| compound | space group | system | method | remark | result |
|---|---|---|---|---|---|
| Cu$_{3}$Se$_{2}$Cl$_{2}$ | I2$_{1}$3, cubic | - | v2-sregTM | - | D(E) averaged from about 0.4 eV below to about 0.4 eV above E$_{F}$ 0.865 states/eV per atom |
| La$_{5}$GeSe$_{4}$ | I4/m, tetragonal | Ge$_\text{Se}$ (q = 0), 30-site supercell | HISS | - | D(E) averaged from about 0.4 eV below to about 0.4 eV above E$_{F}$ 0.326 states/eV per atom |
| MgZrAuAg | F$\bar{4}$3m, cubic | Ta$_\text{Zr}$, 1 in every 8 substituted | r²SCAN+SOC | - | D(E) averaged from about 0.4 eV below to about 0.4 eV above E$_{F}$ 0.424 states/eV per atom |
| Ta$_{5}$Nb$_{4}$Pd | P4/mmm, tetragonal | Pd$_\text{Nb}$ (q = 0) (8-fold site), 40-site supercell | r²SCAN | - | D(E) averaged from about 0.4 eV below to about 0.4 eV above E$_{F}$ 0.959 states/eV per atom |
| TiNb5Co4Ni2 | Imm2 | - | BEEF-vdW | - | D(E) averaged from about 0.4 eV below to about 0.4 eV above E$_{F}$ 1.021 states/eV per atom |
| Hf$_{2}$Cr$_{3}$Si | P6$_{3}$/mmc, hexagonal | Zr$_\text{Hf}$, 1 in every 12 substituted | HSE | - | D(E) averaged from about 0.4 eV below to about 0.4 eV above E$_{F}$ 0.661 states/eV per atom |
| Ta$_{2}$WMoS$_{8}$ | P3m1, trigonal | Cl$_\text{S}$ (site 6 of 8), 1 in every 32 substituted | rVV10 | - | D(E) averaged from about 0.4 eV below to about 0.4 eV above E$_{F}$ 0.398 states/eV per atom |
| Hf$_{5}$CdSi$_{4}$ | P4/m, tetragonal | pair in the middle configuration | HSE | - | D(E) averaged from about 0.4 eV below to about 0.4 eV above E$_{F}$ 0.317 states/eV per atom |
| MgRh2In | Fm-3m | Ag substituting for Mg, 25% Ag | r²SCAN | - | D(E) averaged from about 0.4 eV below to about 0.4 eV above E$_{F}$ 0.485 states/eV per atom |
| A15 Mo3Al | Pm-3n | Fe substituting for Mo, 4.17% Fe | r²SCAN | - | D(E) averaged from about 0.4 eV below to about 0.4 eV above E$_{F}$ 0.490 states/eV per atom |
| Zr$_{3}$Pd$_{5}$ | P4/mmm, tetragonal | - | MS1 | - | D(E) averaged from about 0.4 eV below to about 0.4 eV above E$_{F}$ 0.541 states/eV per atom |
| B2 PdCu | - | Ta$_\text{Pd}$, 1 in every 16 substituted | BEEF-vdW | doubtful: the average over energy may be far from the value at the Fermi level itself, and can even change the other way | D(E) averaged from about 0.4 eV below to about 0.4 eV above E$_{F}$ 0.442 states/eV per atom |
| LaCo$_{3}$CuC | P6/mmm, hexagonal | P$_\text{C}$, 1 in every 6 substituted | r²SCAN+SOC | - | D(E) averaged from about 0.4 eV below to about 0.4 eV above E$_{F}$ 0.696 states/eV per atom |
| Sc$_{4}$Sb$_{3}$Se | Pmm2, orthorhombic | Sc$_\text{Sb}$ (q = 0) (site 1 of 3), 32-site supercell | r²SCAN | - | D(E) averaged from about 0.4 eV below to about 0.4 eV above E$_{F}$ 0.604 states/eV per atom |
| RuNi$_{3}$Al$_{4}$ | P4/mmm, tetragonal | - | BEEF-vdW | - | D(E) averaged from about 0.4 eV below to about 0.4 eV above E$_{F}$ 0.438 states/eV per atom |
| TaMoN | P4/nmm | - | r²SCAN+rVV10 | - | D(E) averaged from about 0.4 eV below to about 0.4 eV above E$_{F}$ 0.263 states/eV per atom |
| MgSc$_{3}$Pt$_{2}$ | Pmc2$_{1}$, orthorhombic | Ti$_\text{Sc}$ (site 1 of 3), 1 in every 12 substituted | GGA-PBEsol | - | D(E) averaged from about 0.4 eV below to about 0.4 eV above E$_{F}$ 0.803 states/eV per atom |
| Hf$_{2}$Zr$_{4}$TiN$_{7}$ | Cm, monoclinic | Va$_\text{Zr}$ (q = 0) (site 4 of 4), 42-site supercell | r²SCAN+SOC | - | D(E) averaged from about 0.4 eV below to about 0.4 eV above E$_{F}$ 0.309 states/eV per atom |
| Ni$_{2}$Ge | P6$_{3}$/mmc, hexagonal | Ta$_\text{Ge}$, with 16.7% tantalum | HSE | - | D(E) averaged from about 0.4 eV below to about 0.4 eV above E$_{F}$ 0.299 states/eV per atom |
| Zr2Pd9Zn | P4/mmm | - | HSE | - | D(E) averaged from about 0.4 eV below to about 0.4 eV above E$_{F}$ 0.276 states/eV per atom |
| Ta$_{2}$WMoSe$_{8}$ | P$\bar{6}$m2, hexagonal | - | r²SCAN | - | D(E) averaged from about 0.4 eV below to about 0.4 eV above E$_{F}$ 0.353 states/eV per atom |
| cubic Laves phase YbFe$_{2}$ | - | - | DFT-LDA | - | D(E) averaged from about 0.4 eV below to about 0.4 eV above E$_{F}$ 3.546 states/eV per atom; spin polarization near the Fermi level -26.12 %; largest local magnetic moment (spin contribution) 1.348 Bohr magnetons |
| Sc4Se3S | Cmmm | neutral Se vacancy (site 2 of 2), 32-atom cell | r²SCAN+SOC | - | D(E) averaged from about 0.4 eV below to about 0.4 eV above E$_{F}$ 0.562 states/eV per atom |
| Ca$_{4}$MgAg$_{3}$ | P4/mmm, tetragonal | Va$_\text{Ca}$ (q = 0), 32-site supercell | r²SCAN | - | D(E) averaged from about 0.4 eV below to about 0.4 eV above E$_{F}$ 0.657 states/eV per atom |